DFT results

Task: estimate the r2SCAN result for the (100) surface of intermetallic HoPtAl (Pnma) (Ho-terminated, with Al beneath).
Answer: work function 2.84 eV

Task: estimate the r2SCAN result for the (0001) surface of titanium indium gallium nitride (Ti₄InGaN₂) (P6̄m2) (terminated by half a layer of In, with Ti beneath).
Answer: work function 4.48 eV

Q: What does r2SCAN give for the (100) surface of intermetallic TaW (P4/nmm) (terminated by half a layer of TaW, with TaW beneath)?
A: The work function is 4.13 eV.

Task: estimate the r2SCAN result for the (101) surface of intermetallic MoNi₄ (I4/m) (Ni-terminated, with Ni and Mo beneath).
Answer: work function 4.73 eV

Task: estimate the r2SCAN result for the (101̄1) surface of zinc titanium nitride (ZnTi₃N₂) (P6₃/mmc) (terminated by Zn (out of ZnN), with Ti, Ti, N (out of ZnN), Ti, N, ZnN and Ti beneath).
Answer: work function 3.48 eV

Q: What does r2SCAN give for the (0001) surface of tantalum iron boride (TaFeB) (P6̄2m) (Ta₃B-terminated, with Fe₃B₂ beneath)?
A: The work function is 4.63 eV.

Q: What does r2SCAN give for the (010) surface of intermetallic LaNiGa (P2₁/c) (Ni-terminated, with LaGa beneath)?
A: The work function is 3.39 eV.

Task: estimate the r2SCAN result for the (100) surface of CoSi₃P₃ (P2₁) (P-terminated, with 2 Si beneath).
Answer: work function 5.19 eV

Q: What does r2SCAN give for the (10-11) surface of C14 MoBe2 (P63/mmc) (ending in MoBe over Be)?
A: The work function is 4.43 eV.

Task: estimate the r2SCAN result for the (100) surface of Cr3SnN (P-4m2) (ending in Cr2N over CrSn).
Answer: work function 3.77 eV

Task: estimate the r2SCAN result for the (110) surface of chromium hydride (CrH₂) (I4/mmm) (terminated by half a layer of H, with Cr beneath).
Answer: work function 5.07 eV

Task: estimate the r2SCAN result for the (010) surface of Cu₂GeSe₃ (Cc) (Cu₂Se₂-terminated, with CuGeSe₂ beneath).
Answer: work function 5.59 eV

Q: What does r2SCAN give for the (103) surface of molybdenum boride (MoB) (I4₁/amd) (Mo-terminated, with Mo and B beneath)?
A: The work function is 4.36 eV.

Q: What does r2SCAN+rVV10 give for the (001) surface of barium palladium antimonide (Ba₃Pd₂Sb₄) (C2/m) (Sb-terminated, with Ba beneath)?
A: The work function is 3.84 eV.

Q: What does r2SCAN give for the (001) surface of titanium vanadium oxide (TiV₇O₁₂) (P1) (terminated by 2 O, with TiV beneath)?
A: The work function is 3.58 eV.

Task: estimate the r2SCAN result for the (001) surface of intermetallic La₆Mg₅Ga (Cmmm) (terminated by 3 Mg, with 3 La beneath).
Answer: work function 3.42 eV

Q: What does r2SCAN give for the (110) surface of titanium silicide (Ti₂Si) (I4/mcm) (Ti-terminated, with 2 Si beneath)?
A: The work function is 3.15 eV.

Task: estimate the r2SCAN result for the (101̄0) surface of tantalum germanide (TaGe₂) (P6₂22) (terminated by 2 Ge, with Ge beneath).
Answer: work function 4.69 eV

Task: estimate the r2SCAN result for the (001) surface of titanium platinum gallium antimonide (Ti₂Pt₂GaSb) (I4̄2d) (terminated by half a layer of Pt, with Ti₂GaSb beneath).
Answer: work function 4.17 eV

Task: estimate the r2SCAN result for the (001) surface of Zr6ON2 (Pnnm) (ending in half a plane of Zr2O over Zr2N).
Answer: work function 3.04 eV

Task: estimate the r2SCAN result for the (0001) surface of ZnGeAsP (R3m) (ending in As over Ge).
Answer: work function 5.42 eV

Q: What does r2SCAN give for the (011) surface of TaW3 (Immm) (ending in W over Ta)?
A: The work function is 4.08 eV.

Q: What does r2SCAN give for the (101̄1) surface of intermetallic Sc₂Fe₃Al (P6₃/mmc) (terminated by half a layer of Al, with ScFe beneath)?
A: The work function is 3.30 eV.

Task: estimate the r2SCAN+rVV10 result for the (110) surface of AgNTe₂ (Cmmm) (terminated by half a layer of Te, with Ag, pattern: 2 of 2 that end so beneath).
Answer: work function 5.02 eV